First-principles data

According to HSE, As substituting for N in CuPN2 (I-42d) (1 in 20) has an a-axis lattice constant of 4.567 angstrom, a lattice parameter c of 7.710 angstrom, an average distance from the dopant site to its 2 nearest neighbors of 2.154 angstrom and a volume change per atom of 4.606 %. At the r²SCAN level, Pd$_\text{Ni}$ (next to 6 Fe and 6 Ni) in Fe$_{2}$Ni$_{7}$ (P$\bar{3}$1m) (substituted fraction x = 1/21) shows an a-axis lattice constant of 4.335 angstrom, a lattice parameter c of 6.090 angstrom, an average distance from the dopant site to its 12 nearest neighbors of 2.543 angstrom and a volume change per atom of 1.874 %. According to r²SCAN, Au substituting for Ti in α-Ti (P63/mmc) (1 in 36) has an a-axis lattice constant of 2.927 angstrom, a lattice parameter c of 4.653 angstrom, an average distance from the dopant site to its 12 nearest neighbors of 2.902 angstrom and a volume change per atom of -0.286 %. At the r²SCAN level, Mg$_\text{Zn}$ in ZnTiF$_{6}$ (R$\bar{3}$) (substituted fraction x = 1/4) (remark: doubtful) shows an a-axis lattice constant of 5.168 angstrom and a volume change per atom of 0.506 %.